DFT results

* methylated amorphous SiO2 (a model of SiOCH), with 2.8 Si-CH3 and 1.4 OH per nm², octylphosphonic acid adsorbed, 2.90 nm² cell: HSE06-D3(BJ)//r2SCAN+rVV10 (remark: not checked against measurements; one patch of a glass that a learned potential made; the slab may have a lower form) adsorption energy for molecular (undissociated) adsorption, negative if favorable -1.61 eV